DFT results

Calculations on ZrSnPt3Se10 (space group P3m1) ((0001) biaxial strain, ε = +1.6%) with r2SCAN+D3(BJ) yield a lattice constant a of 3.815 Å, a lattice constant c of 27.44 Å, a density of 7.609 g/cm³, a mean distance to the nearest neighbour of 2.600 Å, a shortest distance from Zr to its first shell of neighbours of 2.694 Å and a longest distance from Zr to its first shell of neighbours of 2.701 Å.

With r2SCAN meta-GGA, we obtain for LiCoC4O4 (space group P-43m) (under 4 GPa pressure) a volume of 16 Å³/atom.

Calculations on Hf3Ta2Co2 (space group C2/m) with BEEF-vdW (remark: doubtful: it includes the strain energy of another functional's geometry) yield an energy of formation of -0.1 eV/atom.

With optB86b-vdW, we obtain for TaAu6Sb (space group P4/mmm) (lattice parameters set to TaPd6Sb values) a density of states within about 0.2 eV of the Fermi level of 0.620 states/eV per atom.